Simulation summary

Ba$_{2}$SrBiO$_{6}$ (space group P2$_{1}$/c); r2SCAN; Ba 5p orbital occupancy per atom: 5.9; occupied Ba 5p band center relative to the Fermi level: -10.41 eV; Bi 6s orbital occupancy per atom: 0.9; occupied Bi 6s band center relative to the Fermi level: -7.80 eV; Bi 6p orbital occupancy per atom: 1.1; occupied Bi 6p band center relative to the Fermi level: -3.20 eV
hafnium pyroarsenate (space group C2/c); r2SCAN; O 2p orbital occupancy per atom: 4.9; occupied O 2p band center relative to the valence band maximum: -2.16 eV
Cs$_{2}$RbRhF$_{6}$ (space group Fm-3m); r2SCAN; F 2p orbital occupancy per atom: 5.7; occupied F 2p band center relative to the valence band maximum: -3.96 eV
C$_{10}$H$_{12}$IN$_{5}$O$_{3}$ (space group P2$_{1}$); r²SCAN+rVV10; C 2p orbital occupancy per atom: 2.5; occupied C 2p band center relative to the valence band maximum: -5.52 eV; H 1s orbital occupancy per atom: 0.6; occupied H 1s band center relative to the valence band maximum: -5.93 eV; O 2p orbital occupancy per atom: 4.7; occupied O 2p band center relative to the valence band maximum: -3.81 eV